compound & space group & case & theory & remark & result \\
\hline
BiPb & P4/mmm & (110)-oriented surface, 10.0 Å film & PBE & - & calculated band gap 0.00 eV \\
InTe & P6$_{3}$/mmc & nanosheet, 3 layers & HSE06@PBE & - & electron affinity 4.01 eV \\
NbS$_{8}$TaW$_{2}$ & P1 & substitutional scandium impurity at the tungsten site (ScW) (site 2 of 2), 1 in 4 & PET-MAD-S 1.6 (machine-learned potential) & doubtful: it includes the strain energy of another functional's geometry & substitution energy -0.94 eV \\
wurtzite AlN & P6$_{3}$mc & (10$\bar{1}$0)-oriented surface, 5.4 Å film & MEAM (force field) & - & surface energy 1.60 J/m2 \\